Computed values

crystal, symmetry, system, method, remark, highest optical phonon frequency at Γ [cm⁻¹]
WC-type zirconium monosulfide, P-6m2, -, PET-OMAD-S (machine-learned potential), without LO-TO splitting, 329
Sr2Sb2O2S3, C2/m, -2.4% biaxial strain in the (001) plane, DFT-PBEsol, without LO-TO splitting, 629
SrPdSi, P6_3/mmc, -, DFT-PBEsol, without LO-TO splitting, 312
VPd3, Pm-3m, +2.25% uniaxial strain along [111], HISS, not the ground state; doubtful; without LO-TO splitting, 203
Al5N2PAs2, R3m, -, PET-OMAD-S (machine-learned potential), without LO-TO splitting, 694
In2SnBi2, C2/m, -0.5% biaxial strain in the (100) plane, DFT-PBEsol, without LO-TO splitting, 112
KCaP, P4/nmm, -, DFT-PBEsol, without LO-TO splitting, 256
NaIBr2, P6_3/mmc, -, DFT-r2SCAN, without LO-TO splitting, 208